Computed values

CdHgV2O6 in P1, No. 1, P1 order with 50% unlike pairs / PBEsol / atomic volume 18.4 Å^3/atom
CaCdPH in P63mc, No. 186, +2% biaxial strain in the (0001) plane / PET-OMat-S (machine-learned potential) / atomic volume 19.7 Å^3/atom
Ta2Se3 in P21/m, No. 11, +1% uniaxial strain along [100] / PBEsol / atomic volume 19.5 Å^3/atom
ordered Hf0.2Ti0.8W in P4/mmm, No. 123 / HSE06 / atomic volume 16.4 Å^3/atom
Mg3SnSe2Te2 in R3m, -2.4% biaxial strain in the (11-20) plane / r2SCAN / atomic volume 24.3 Å^3/atom
ordered Sn0.5Si0.3Ge0.2 in Cm, No. 8 / r2SCAN / atomic volume 27.7 Å^3/atom
GeH3BCl5NSi in P21/m, No. 11 / r2SCAN+D3(BJ) / atomic volume 19.8 Å^3/atom
Mo8Ru in I4/mmm, No. 139 / PBEsol / atomic volume 15.2 Å^3/atom
Ti3Pd2PtIn3 in P-62m / PET-OMat-S (machine-learned potential) / atomic volume 18.1 Å^3/atom
Sn6Ge2TeSe7 in I4/mmm, No. 139 / r2SCAN / atomic volume 26.6 Å^3/atom
ordered Sn0.25Si0.75O2 in Immm, No. 71 / rigid-ion Morse (force field) / atomic volume 9.3 Å^3/atom
BaPbTa2O6 in P4/mmm, No. 123 / r2SCAN / atomic volume 13.6 Å^3/atom
ordered In0.625Ga0.375As in Pmm2, No. 25 / PBEsol / atomic volume 26.1 Å^3/atom
ordered GaP0.5As0.5 in P4/mmm, No. 123 / PBEsol / atomic volume 17.6 Å^3/atom
MnIr7 in I4/mmm, No. 139 / r2SCAN / atomic volume 14.1 Å^3/atom
MoRu5 in Cmmm, at 6 GPa / PBEsol / atomic volume 13.4 Å^3/atom